## LiTaO3 (lithium metatantalate) in P4/mbm, tetragonal
GW (G0W0 from PBE) results
computed energy gap: 3.6 eV
measured: LiTaO3 (R3c): band gap = 4.7 eV

## ordered Ta0.5Nb0.5N in Amm2, orthorhombic
MACE-MPA-0 (machine-learned potential) results
E_form: -1.1 eV atom⁻¹

## Mo3N4Zr in Cmmm, orthorhombic
PBE results
computed energy gap: 0.0 eV

## SeTe2Zn3 in P3m1, trigonal, -2% biaxial strain in the (0001) plane
PBEsol results
hole conductivity effective mass (directional harmonic mean): 0.227 m₀
elastic strain energy: 7.777 meV/atom
average in-plane stress (tensile positive): -2.349 GPa

## Ga5AlAs6 in Cm, +1% biaxial strain in the (001) plane, other dimensions held
HSE06@PBE results
computed direct band gap: 1.145 eV

## PbSi4C3Ge2 in R3m, at 8 GPa
rev-vdW-DF2 results
atomic volume: 14 Å3/atom

## 2H delafossite AlAuO2
r2SCAN results
remark: doubtful: it includes the strain energy of another functional's geometry
relative energy vs. the R-3m polymorph: -0.02 meV/atom

## Ge3Si11 in Imm2, orthorhombic, +3% uniaxial strain along [100]
SevenNet-0 (machine-learned potential) results
elastic strain energy: 6.270 meV/atom
tension-positive uniaxial stress: 3.183 GPa

## AsGaInSb in Pm, monoclinic
PBE+D3 results
remark: doubtful: it includes the strain energy of another functional's geometry
relative energy E_rel (reference: Pmm2 ordering): 3.324 meV/atom

## PbS, sheet
PBEsol results
remark: doubtful
electron affinity (EA): 4.6 eV

## Br6CuK2Pb in Fm-3m, cubic
PET-OMat-S (machine-learned potential) results
E_form: -1.2 eV atom⁻¹

## AuGaAl2Sb4 in Cm
PET-MAD-S 1.6 (machine-learned potential) results
min. optical phonon freq. at Γ (imag. as negative): 40.39 cm-1

## Al2CuMo2 in I4mm, tetragonal
SevenNet-0 (machine-learned potential) results
remark: doubtful: it relaxed to a cell whose proportions differ from the given one's by over 8%
elastic constant C11: 176.6 GPa
elastic constant C12: 184.8 GPa
elastic constant C13: 147.9 GPa
elastic constant C33: 233.3 GPa
elastic constant C44: 56.69 GPa

## Al3CuIn2O8 in Cm, monoclinic
r2SCAN results
magnetization M: 0.0 μB per atom

## GeNiPdSi in Pmn2_1, orthorhombic, +4.5% biaxial strain in the (001) plane
TPSS results
atomic volume: 15 Å3/atom

## SnO (tin(II) oxide) in Pmn2_1, orthorhombic
PBE+D3(BJ) results
E_form: -1.3 eV atom⁻¹
measured: SnO (P4/nmm): formation enthalpy = -280.7 kJ/mol (298 K)